{"formula": "Sc6PdSn2", "sg": "P-62m", "xc": "r2SCAN meta-GGA", "μ_Pd [μ_B]": 0.08, "μ_Sn [μ_B]": -0.05}
{"formula": "LaRh3Bi2", "sg": "P21/m, #11", "xc": "r2SCAN meta-GGA", "La 5d electron count per atom (filled states)": 2.0, "EF-referenced center of mass of the occupied La 5d partial DOS [eV]": -2.73, "La 4f electron count per atom (filled states)": 0.3, "EF-referenced center of mass of the occupied La 4f partial DOS [eV]": -1.80, "Rh 4d electron count per atom (filled states)": 8.5, "EF-referenced center of mass of the occupied Rh 4d partial DOS [eV]": -2.20}